Simulation summary

HSE06 on r2SCAN geometries gives a Ga atom (bonded to 4 O; 3.25 Å from the defect) at an O vacancy (charge 0; the missing O was bonded to 1 Ga and 3 Zn; nearest metals Zn at 1.6 Å, Ga at 1.6 Å, Zn at 1.8 Å, Ga at 3.0 Å and Zn at 3.0 Å) in amorphous Ga-Zn mixed oxide with a molar Ga-to-Zn ratio of 1:1 (remark: such values missed their lab check; a learned potential made the glass) a ⁷¹Ga C_Q of 11.6 MHz. r2SCAN+rVV10 gives C/Mo(100) (single adatom) (remark: this method missed its lab check on barriers; probably depends on the cell's size; the slab's magnetism may be an artefact) a hopping barrier along the easiest diffusion direction of 1.771 eV and an activation energy for adatom hopping in the second easiest direction of 1.788 eV. DFT (PBEsol) predicts that the band of the O-H stretch of hydrogen-bonded OH bonded to two Hf (the lower in wavenumber of 2 such; one mode per cell) at the reacting site after the step O-H* + SiCl4 → O-SiCl3* + HCl on hydroxylated monoclinic HfO<sub>2</sub>(-111) with terminal and bridging OH densities of 2.3 and 2.3 nm⁻² respectively (1.3 nm² per periodic cell) (remark: the product may have lower forms) has a mean length of the bonds involved in the stretch of 1.023 Å. HSE06 on r2SCAN geometries predicts that a Zn atom (bonded to 4 O; 3.23 Å from the defect) at an O vacancy (charge 0; the missing O was bonded to 1 Ga and 2 Zn; nearest metals Ga at 1.5 Å, Zn at 1.5 Å, Zn at 2.2 Å, Zn at 3.2 Å and Zn at 3.6 Å) in amorphous Ga-Zn mixed oxide with a molar Ga-to-Zn ratio of 1:5 (remark: such values missed their lab check; a learned potential made the glass) has a ⁶⁷Zn quadrupole coupling C_Q (eQV_zz/h) of -25.2 MHz. r2SCAN+rVV10//rev-vdW-DF2 predicts that the reaction Al(C2H5)(acac)* → Al(C2H5)* + acac* on Al/Cu-terminated θ-CuAl2(101) (acac: acetylacetonate) (remark: the same calculation in rev-vdW-DF2 missed its lab check) has a forward barrier E<sub>a</sub>,fwd, referenced to the adsorbed reactant of 1.30 eV. DFT (PBEsol) predicts that antipolar o-Hf<sub>0.5</sub>Zr<sub>0.5</sub>O<sub>2</sub> (Pbca) with 12.5% Y cation substitution compensated by 3.12% vacancies on the O sublattice (epitaxially strained to the (111) plane of the polar phase at 0% biaxial strain, in its own lowest-energy orientation, single Hf<sub>14</sub>Zr<sub>14</sub>Y<sub>4</sub>O<sub>62</sub> SQS) (remark: not checked against measurements) has an energy above the polar Pca2_1 film of -1.5 meV per formula unit. ωB97M-V/SMD//B3LYP-D4 predicts that water-induced Si–Si bond scission in the Si(OH)<sub>3</sub>-Si(SiH<sub>3</sub>)<sub>3</sub> cluster model of silicon in aqueous solution (+3 explicit H2O, pure H2O, associative) (remark: this method missed its lab check) has a relative electronic energy of the pre-reactive complex (separated reactants set to zero) of -51.1 kJ mol⁻¹, an electronic energy of the first transition state (Si-O bond formation) relative to the separated reactants of -5.2 kJ mol⁻¹, an electronic energy of the first intermediate (adduct) relative to the separated reactants of -7.8 kJ mol⁻¹, an electronic energy of the second transition state relative to the separated reactants, Si-Si breaks and H transfer of 23.8 kJ mol⁻¹, an electronic energy of the bond-cleaved second intermediate (new substituent at the center) measured from the reactants at infinite separation of -16.2 kJ mol⁻¹ and a ΔE<sub>el</sub> for separated reactants → TS3 (2 H transferred) of 11.2 kJ mol⁻¹. HISS predicts that an O vacancy with added N near the interface of SiO2 on the polar faces of Al0.25Ga0.75N (1.0 Å into the amorphous SiO2 from interface 1, the metal face, (0001), of Al0.25Ga0.75N against SiO2) (remark: one site in one model; shallow levels aren't counted) has a stable charge state at the VBM of Al<sub>0.25</sub>Ga<sub>0.75</sub>N of 3 e and a stable charge state for the Fermi level at the Al<sub>0.25</sub>Ga<sub>0.75</sub>N conduction band minimum of -1 e. ωB97X-D3(BJ) gives the protonolysis reaction Al(C<sub>2</sub>H<sub>5</sub>)F<sub>2</sub>(g) + HF(g) → AlF<sub>3</sub>(g) + C<sub>2</sub>H<sub>6</sub>(g) a length of the reacting Al–C bond in the first reactant of 1.93 Å, an Al–C Mayer bond order in the first reactant (reacting bond) of 1.09, a net charge on the Al atom in reactant 1 by Hirshfeld partitioning of 0.72 e, a d(H–F) of the reacting bond in the second reactant of 0.93 Å and a Mayer bond order of the reacting H-F bond in the second reactant of 0.97. hybrid DFT (HSE06) gives the titanium-yttrium pair (TiHf–YHf) in HfZrO<sub>4</sub> (#7) (polar orthorhombic phase, Hf and Zr in alternate (001) planes, charge 0, spin 1/2, about C1 symmetry, nucleus: Y with 7 O at 2.14 to 2.55 Å, part of the defect, 4.67 Å from the atom with the most spin) (remark: a lower, rearranged state exists) a Voronoi atomic spin population ρ of 0.003 electrons, a p-projected spin magnetization within the atom's PAW sphere of 0.003 electrons, a N<sub>d</sub>↑ − N<sub>d</sub>↓ in the atom's PAW sphere of 0.001 electrons and an atomic f spin population ρ<sub>f</sub> (PAW sphere) of 0.001 electrons. r2SCAN ΔSCF on r2SCAN+rVV10 geometries gives a Cl atom (in Cl3HW; bonded to W; Cl-W 2.32 Å; one of 2 alike) of the adsorbed product of the step O-WCl4* + AlHMe2 → O-WHCl3* + AlMe2Cl (earlier: WCl5 binds at O-H and loses Cl as HCl) on OH-terminated α-cristobalite SiO<sub>2</sub>(101) bearing 4.9 single Si–OH groups per square nanometer (adsorbed at a surface density of 0.61 × 10¹⁴ per cm²) (remark: not checked against measurements; the product may have lower forms) a Cl 2p3/2 core-electron binding energy shift (ΔCEBE) relative to Cl bound to H in an isolated HCl molecule of -3.25 eV, a Cl 2p3/2 binding-energy shift excluding final-state relaxation, relative to Cl bound to H in gaseous HCl of -0.78 eV and a screening contribution to the Cl 2p3/2 binding energy shift with respect to Cl bound to H in gaseous HCl of -2.47 eV. HISS gives an O vacancy with added 2 H near the interface of SiO2 on relaxed Si0.5Ge0.5(001) (0.0 Å from interface 1 on the amorphous SiO<sub>2</sub> side) (remark: one site in one model; one charge is only metastable; the passivant doesn't stay bonded at the defect; the same calculation in HSE06 missed its lab check) a (+2/0) charge transition level above the VBM of Si<sub>0.5</sub>Ge<sub>0.5</sub> of -1.43 eV and a (+1/0) charge transition level above the VBM of Si<sub>0.5</sub>Ge<sub>0.5</sub> of -3.05 eV. r2SCAN+rVV10 gives the reaction Hf-O + H2 → Hf-H + H-O of one molecule with one Hf-O bond in amorphous Hf2Si2O5N2 (at one 2.11 Å bond picked as typical, with the attacked Hf bonded to 4 O and 2 N, and the leaving O to 1 Si and 2 Hf at angles of 97° and 100° to the bond, in the product) (remark: a learned potential made the glass; other bonds change too; the search may have missed a lower form) a Bader charge on the attacked Hf atom of 2.45 e, a Bader charge of the leaving oxygen of -1.45 e, a net Bader charge on the reacting molecule's attacking H of -0.52 e and a Bader effective charge of the H atom that undergoes transfer of 0.64 e. harmonic transition-state theory on RPBE//rev-vdW-DF2 gives the bond-breaking step Si<sub>2</sub>H<sub>6</sub>* → SiH<sub>3</sub>SiH<sub>2</sub>* + H* on fluorine-precovered ruthenium (0001), 11.8 F nm⁻² (slab cell with a surface area of 1.02 nm²) (remark: an adsorbed state may be short-lived; the barrier may be too high, as the path starts above the reactants' lowest state; an earlier saddle may be higher) a log10 of the reverse rate constant in s⁻¹ at 300 °C, per site at unit coverages of 4.7. DFT (r2SCAN) predicts that interstitial Re in amorphous Ni<sub>60</sub>Nb<sub>40</sub> (largest interstitial voids as initial sites, relaxed, arithmetic mean over sites) (remark: not checked against measurements; a learned potential made the glass) has a solution energy relative to bulk Re of 0.48 eV and a transition-state solution energy for the easiest hop, relative to bulk rhenium of 2.18 eV. PBEsol on HSE06 geometries gives C on N's site next to a vacancy of N in h-BN (P63/mmc) (at the measured lattice, charge +1, spin 1/2, about Cs symmetry, nucleus: C with 3 B at 1.51 to 1.54 Å, part of the defect and with the most spin) an A<sub>iso</sub>(¹³C) of 21.6 MHz, an axial component b of the carbon-13 hyperfine tensor (A∥ = a + 2b) of 43.6 MHz and a Voronoi atomic spin population ρ of 0.484 electrons.